DFT results

Formula & Symmetry & Functional & Transport spin polarization (negative if minority spins dominate) [%] & Lowest plasma frequency ω$_p$ along any direction [eV] & Intraband plasma frequency maximised over crystal directions [eV] & Resistivity–MFP product [10⁻¹⁶ Ω m²] & Resistivity–mean free path product along the most favorable axis [10⁻¹⁶ Ω m²] & Worst-axis ρλ product [10⁻¹⁶ Ω m²] \\
\hline
WMnIr$_2$ & No. 123 & r2SCAN & 0.00 & 4.80 & 5.66 & 9.6 & 9.0 & 11.0 \\
Ni$_8$Si & No. 139 & r2SCAN & 36 & 5.38 & 5.65 & 7.3 & 6.6 & 7.7 \\
ReCo$_3$Al$_4$ & No. 166 & r2SCAN & 0.00 & 3.84 & 4.56 & 12.3 & 11.1 & 15.7 \\
HfNi4Pt & F-43m & r2SCAN & -9 & 3.11 & 3.11 & 15.4 & 15.4 & 15.4 \\
WRu$_2$Ir & No. 123 & r2SCAN & 0.00 & 6.13 & 6.27 & 7.6 & 7.6 & 7.8 \\
Ni5Al6 & Immm & r2SCAN & 0.00 & 4.36 & 5.55 & 11.4 & 9.6 & 14.2 \\